First-principles data

At the r2SCAN+rVV10 level, triclinic ScPSe3S (space group P-1) shows a mean energy of the filled sulfur 3p states measured from the valence band edge of -2.87 eV.

According to r2SCAN+rVV10, orthorhombic Cs2Zn3SiAs4 (space group C222) has a mean energy of the filled arsenic 4s states measured from the valence band edge of -10.36 eV, an As 4p electron count per atom (filled states) of 4.3 and a mean energy of the filled arsenic 4p states measured from the valence band edge of -2.48 eV.

At the r2SCAN meta-GGA level, BiCuPdSe3 (space group P212121) shows a mean energy of the filled palladium 4d states measured from the valence band edge of -2.96 eV, a Se 4p electron count per atom (filled states) of 4.5 and a mean energy of the filled selenium 4p states measured from the valence band edge of -3.27 eV.

At the r2SCAN+rVV10 level, trigonal BaHgPaCl6 (space group P-31c) shows a mean energy of the filled protactinium 5f states measured from the valence band edge of -1.60 eV, a Cl 3p electron count per atom (filled states) of 5.4 and a mean energy of the filled chlorine 3p states measured from the valence band edge of -4.11 eV.